(010)-oriented Hf2CrN3 surface (space group Immm), 8.9 Å thick film; HSE12s; electronic density of states near the Fermi level (within about 0.2 eV): 0.145 states/eV per atom; spin polarisation near the Fermi level: 11.90 %; largest on-site spin moment: 3.358 Bohr magnetons
BaSrUNiO6 (space group F-43m); PBEsol+U; aggregate shear-wave velocity VS: 2.653 km/s; θD from elastic constants: 369.7 K
MoCoGe (space group Pnma); DFT (PBEsol); bulk modulus B: 244 GPa
(110)-oriented TaMn4Al3 surface (space group P4/mmm), 4.2 Å thick film; r2SCAN meta-GGA; mean nearest-neighbour (NN) spacing: 2.607 Å; slab thickness between the outermost nuclei: 2.869 Å; minimum distance between any two atoms: 2.570 Å